Calculated properties

r²SCAN+rVV10 on r²SCAN geometries run on hydroxylated α-Al2O3(0001), with 15.3 bridging OH per nm², then modified (OH replaced by Br: 0.7 per nm²), recoil ejection of Br from the surface, kick along the outward normal to the Br atom, which has 1 Br-Al bond to the surface and is outermost, 1.37 nm² cell at 0 K (remark: not checked against measurements) finished: single-point removal energy of neutral Br with no geometry optimization = 4.99 eV
PBEsol on r²SCAN geometries run on aminated monoclinic HfO2(001), with 3.8 bridging NH2 and 3.8 bridging OH per nm², then modified (NH2 replaced by Cl: 3.8 per nm²), recoil ejection of HfCl from the surface, kick along the outward normal to the group HfCl as a whole with ligands that it shared with its neighbours, which has 5 Hf-O and 1 Cl-Hf bonds to the surface and whose Hf lies 2.26 Å below the highest atom, 1.06 nm² cell at 0 K (remark: not checked against measurements) finished: E_removal (neutral HfCl to infinite separation, unrelaxed) = 19.89 eV
r²SCAN+rVV10 on r²SCAN geometries run on GaAs(110) with OH on all top-layer Ga sites and H on all top-layer As sites, one per site, recoil ejection of OH from the surface, surface-normal impulse toward the vacuum on all of OH, linked to the slab by 1 O–Ga bond, its O located 0.49 Å below the uppermost atom, 1.35 nm² cell at 0 K (remark: not checked against measurements) finished: E_removal (neutral OH to infinite separation, unrelaxed) = 4.30 eV
RPBE on r²SCAN geometries run on (110) surface of copper, initially bare, with 5.6 bromine atoms added per square nanometer, recoil ejection of Br from the surface, outward normal impulse on an outermost bromine atom bound to the surface via 2 copper neighbors, 0.72 nm² simulation cell at 0 K (remark: the same calculation in r2SCAN missed its lab check on differences between elements' cohesive energies) finished: single-point removal energy of neutral Br with no geometry optimization = 2.70 eV
PBEsol on r²SCAN geometries run on initially bare TiN(100), then modified (N replaced by 3 Cl: 2.8 per nm²), recoil ejection of N from the surface, kick along the outward normal to the N atom, which has 4 N-Ti bonds to the surface and lies 2.65 Å below the highest atom, 0.71 nm² cell at 0 K (remark: not checked against measurements) finished: single-point removal energy of neutral N with no geometry optimization = 8.76 eV
r²SCAN+rVV10 on r²SCAN geometries run on initially bare Al(100), then modified (added F: 0.8 per nm²), recoil ejection of F from the surface, kick along the outward normal to the F atom, which has 2 F-Al bonds to the surface and is outermost, 1.27 nm² cell at 0 K (remark: the same calculation in r2SCAN missed its lab check on differences between elements' cohesive energies) finished: single-point removal energy of neutral F with no geometry optimization = 5.29 eV
PBEsol on r²SCAN geometries run on initially bare Mo(100), then modified (added F: 15.2 per nm²), recoil ejection of MoF3 from the surface, kick along the outward normal to the group MoF3 as a whole with ligands that it shared with its neighbours, which has 9 Mo-Mo and 3 F-Mo bonds to the surface and whose Mo lies 1.35 Å below the highest atom, 0.79 nm² cell at 0 K (remark: the same calculation in r2SCAN missed its lab check on differences between elements' cohesive energies) finished: E_removal (neutral MoF3 to infinite separation, unrelaxed) = 9.49 eV
RPBE on r²SCAN geometries run on clean amorphous InGaZnO4 after replacing O with 2 F at 7.7 nm⁻², recoil ejection of ZnF from the surface, kick along the outward normal to the group ZnF as a whole with ligands that it shared with its neighbours, which has 1 Zn-O, 3 Zn-F and 1 F-Ga bonds to the surface and whose Zn lies 1.01 Å below the highest atom, 1.16 nm² cell at 0 K (remark: not checked against measurements; a learned potential made the glass) finished: E_removal (neutral ZnF to infinite separation, unrelaxed) = 6.58 eV
RPBE on r²SCAN geometries run on siloxane-reconstructed bare α-quartz SiO2(0001) after addition of HCl at 7.0 nm⁻², recoil ejection of HCl from the surface, 1.44 nm² cell at 0 K, HCl (no covalent bonds to the surface, Cl highest) kicked as a whole along the outward normal (remark: not checked against measurements) finished: E_removal (neutral HCl to infinite separation, unrelaxed) = 0.06 eV
r2SCAN run on AlN(0001), with OH on three in four of the top Al atoms and H2O on the rest, recoil ejection of Al(OH2) from the surface, kick along the outward normal to the group Al(OH2) as a whole, which has 3 Al-N bonds to the surface and whose Al lies 2.36 Å below the highest atom, 1.00 nm² cell at 0 K (remark: not checked against measurements) finished: E_removal (neutral Al(OH2) to infinite separation, unrelaxed) = 15.00 eV
RPBE on r²SCAN geometries run on non-crystalline Si2N2O carrying NH2 (1.7 per nm²), OH (3.4 per nm²) and NH (3.4 per nm²), recoil ejection of Si(OH) from the surface, kick along the outward surface normal applied to Si(OH) as a unit, 1 Si-O and 2 Si-N surface bonds, Si 2.26 Å beneath the topmost atom, 1.18 nm² supercell, T = 0 K (remark: not checked against measurements; a learned potential made the glass) finished: E_removal (neutral Si(OH) to infinite separation, unrelaxed) = 12.28 eV
r2SCAN run on bare Ru(10-10), recoil ejection of Ru from the surface, kick along the outward normal to the Ru atom, which has 10 Ru-Ru bonds to the surface and lies 0.68 Å below the highest atom, 0.92 nm² cell at 0 K (remark: this method missed its lab check on differences between elements' cohesive energies; r2SCAN probably overstates the slab's magnetism) finished: single-point removal energy of neutral Ru with no geometry optimization = 8.18 eV
RPBE on r²SCAN geometries run on one-layer MoS2 bearing 5.7 added O atoms per nm², recoil ejection of SO3 from the surface, kick along the outward normal to the group SO3 as a whole with ligands that it shared with its neighbours, which has 1 S-Mo, 1 S-O and 1 O-Mo bonds to the surface and whose S lies 1.18 Å below the highest atom, 1.40 nm² cell at 0 K (remark: not checked against measurements) finished: E_removal (neutral SO3 to infinite separation, unrelaxed) = 4.39 eV
HSE06 on r²SCAN geometries run on germanium (100)-(2×1) whose dimers each carry one SH and one hydrogen, with all SH on one side of the row, recoil ejection of H from the surface, outward normal impulse on the hydrogen atom, bound to 1 surface germanium atom and recessed 0.89 Å from the highest atom, 1.28 nm² simulation cell at 0 K (remark: the same calculation in r2SCAN missed its lab check on differences between elements' cohesive energies) finished: single-point removal energy of neutral H with no geometry optimization = 3.14 eV
r²SCAN+rVV10 on r²SCAN geometries run on initially bare Si(111), with adatoms and rest atoms (2×2), then modified (added H: 1.3 per nm²), recoil ejection of SiH from the surface, T = 0 K, supercell area 1.54 nm², outward normal recoil of the whole SiH species, with its Si atom 1.49 Å deeper than the topmost atom and 3 Si–Si bonds to the surface (remark: the same calculation in r2SCAN missed its lab check on differences between elements' cohesive energies) finished: E_removal (neutral SiH to infinite separation, unrelaxed) = 7.13 eV
PBEsol on r²SCAN geometries run on MgO(100) slab, bare before O was replaced by 2 F at 2.8 per nm², recoil ejection of MgF from the surface, kick along the outward normal to the group MgF as a whole with ligands that it shared with its neighbours, which has 3 Mg-F and 1 F-Mg bonds to the surface and whose Mg is outermost, 1.41 nm² cell at 0 K (remark: not checked against measurements) finished: E_removal (neutral MgF to infinite separation, unrelaxed) = 10.33 eV